DFT results

compound	space group	theory	mean atomic volume [Å^3/atom]
(HF)3(NF3)	P21	r2SCAN+rVV10	10.8
Li1 P2 Sb1 Se6	Pc, no. 7	r2SCANh	25.3
Sc1 Ta3	Fm-3m, no. 225	DFT-r2SCAN	18.9
H2 Na7 O12 P3	Pmn2₁, no. 31	DFT-PBEsol	13.2
Mo1 O4 Sc1	C2/m, no. 12	DFT-r2SCAN	11.5
Ag1 F6 Na2 Tl1	R3, no. 146	DFT-HSE06	15.2
Na2Sm3O(BO3)3	Cm	DFT-r2SCAN	13.0
Cu1 S3 Sn1 Tl1	Cmcm, no. 63	DFT-r2SCAN	22.1